Calculated properties

Formula, Space group, System, Method, Remark, Result
Hf4Zr4CN, C2/m, -, r²SCAN, -, DOS within ~0.4 eV of EF 0.779 states/eV per atom; Hill-averaged shear modulus GH 52.51 GPa; Hill Young's modulus EH 138.4 GPa; max. Γ phonon freq. (computed cell) 594.0 1/cm; mixing energy relative to Hf₂Zr₂N and Hf₂Zr₂C in the P3̄m1 structure -10.22 meV/atom; Hill-averaged Poisson ratio 0.318
ZrGeO₄ (zirconium germanate), P4/nbm, -, HISS, -, Debye temperature ΘD from the average sound velocity 634.1 K
Ga₂Mg₂S₅, P3̄m1, "two-dimensional (2D) nanosheet, 1 layer thick", r²SCAN+D3(BJ), -, CBM effective mass 0.21 m₀
HgSbP, P3m1, "Ge substituting for Sb, 1 in 9", MS0, -, substitution energy -0.09 eV
(100) Ni₃Pt₄Fe₂ surface, C2/m, slab thickness = 7.8 Å, HSE, -, calculated Eg 0.00 eV
PbZr3O7, P21/m, "F substituting for O (site 6 of 7), 1 in 28", DD-RSH-CAM, -, calculated maximum gap around the Fermi energy 2.901 eV; calculated energy separation between the highest filled and lowest empty states 1.707 eV; total magnetic moment per cell 1 Bohr magnetons; highest spin magnetic moment among all atomic sites 0.102 Bohr magnetons
Rb4AuICl2, P2/m, "neutral I vacancy, 32-atom cell, from the pure elements", HSE, doubtful: it includes the strain energy of another functional's geometry, formation energy E_f 3.62 eV
In₄FeTi₇N₄, P6̄m2, far configuration, rMS-RPBEl, -, DOS within ~0.4 eV of EF 0.479 states/eV per atom; spin polarization around the Fermi energy -11.32 %; total magnetic moment per cell 5.386 Bohr magnetons; highest spin magnetic moment among all atomic sites 2.609 Bohr magnetons
KHO, P2₁/c, "neutral interstitial Cu atom, cell size N_atoms = 24", mBEEF, -, total magnetic moment per cell 1 Bohr magnetons; highest spin magnetic moment among all atomic sites 0.229 Bohr magnetons
W₅Ta₄, P3̄m1, -, PET-OMAD-S (machine-learned potential), without LO-TO splitting, top zone-centre optical mode 195 1/cm
ScGe₂BiSe₅, P3m1, "substitutional Ag on the Ge site (site 2 of 2), 1 of 8 replaced", DFT-LDA, -, DOS within ~0.4 eV of EF 0.167 states/eV per atom
(112̄0) CaHSBr surface, P6₃mc, slab thickness = 10.8 Å, TASK, -, "calculated direct gap Eg,dir 5.673 eV"